First-principles data

Sn2LiLu [P4/nmm] / PET-OMAD-S (machine-learned potential) / lowest q = 0 optical phonon frequency ν_opt (minus sign if imaginary) 47.58 1/cm
W5Ta4Al [P4/mmm] / r²SCAN / density 16.73 g/cm³ / mean distance to the closest neighbouring atom 2.770 angstrom / lattice constant a 3.281 angstrom / c-axis lattice parameter 15.41 angstrom / mean distance d_avg of the 8 nearest atoms from the Al site 2.688 angstrom
Ir2ZrSi2 [I4/mmm] / PBEsol (remark: without LO-TO splitting) / highest optical phonon frequency at Γ 575 1/cm
ZnCu2LiSc4 [R-3m] / r²SCAN / C33 130.0 GPa / C44 32.33 GPa / ν_VRH 0.291 / longitudinal wave velocity of the polycrystalline aggregate 5.303 km/s / polycrystalline shear wave velocity 2.881 km/s / elastic-constant Debye temperature T_D 365.0 K
FeRuZrGe [F-43m] / r²SCAN / absorption edge at α = 10 μm⁻¹ 1.104 eV / spectral reflectance at 589 nm 54.38 % / index of refraction n for 589 nm light 5.700 / optical extinction coefficient at a wavelength of 589 nm 2.256 / index of refraction n for 193 nm light 1.556 / optical extinction coefficient at a wavelength of 193 nm 2.325
CuAg2PS4 [Ama2] / r²SCAN / mean atomic volume 20 Å³/atom
In3Na [Pm-3m] / SevenNet-l3i5 (machine-learned potential) / compression modulus 24 GPa
Hf2ZrSiO8 [Pm] / PBEsol / mean distance d_avg of the 5 nearest atoms from the Si site 1.782 angstrom
GdCuSTe [R-3m], +1% uniaxial strain along [0001], other dimensions held / PBEsol / calculated energy gap 0.5 eV
SrCaMgH6 [P3m1] / N12 / reciprocal of the direction-averaged inverse hole effective mass 0.446 m₀ / G_VRH 42.63 GPa / Young's modulus (Voigt–Reuss–Hill average) 99.80 GPa / C11 109.1 GPa / C12 15.56 GPa
PtPdMnO6 [P-31c] / HSE06 (remark: doubtful: it includes the strain energy of another functional's geometry) / relative energy vs. P312 ordering 0.177 meV/atom
C13H16Ru [P-1], under an applied pressure of 6 GPa / vdW-DF3-opt2 / calculated direct gap E_g,dir 3.108 eV
TiIn2CoO6 [R3] / PBEsol (remark: doubtful: the gap is so narrow that the bands may be inverted) / reciprocal of the direction-averaged inverse hole effective mass 4.529 m₀
Ge3Te4 [R-3m], under an applied pressure of 3 GPa / r2SCAN+rVV10 / lattice constant a 3.939 angstrom / c-axis lattice parameter 40.16 angstrom / density 6.722 g/cm³ / mean distance to the closest neighbouring atom 2.791 angstrom / minimum distance from Ge to its nearest neighbors 2.749 angstrom / longest Ge–neighbour distance in the first coordination sphere 3.004 angstrom
SnTi3 [Pm-3m], ε_biax = -1.2% in the (110) plane / r2SCAN+SOC (remark: doubtful) / average Fermi velocity 1.886 10⁵ m/s
Ni4CrY [F-43m] / rMS-RPBEl / average DOS within approximately ±0.2 eV of the Fermi level 0.913 states/eV per atom / near-E_F spin polarization -21.46 % / maximum site-projected spin moment 3.705 μ_B